Simulation summary

monoclinic Ag2Mo2O7; r²SCAN with independent particles and HSE06's gap, where absorption reaches 1 per μm (remark: by direct transitions alone, 0.03 eV above the indirect gap); E(α = 1 μm⁻¹): 3.23 eV
orthorhombic LaYSi2H2 (space group Amm2); DFT (r2SCAN); E_f: -0.79 eV atom⁻¹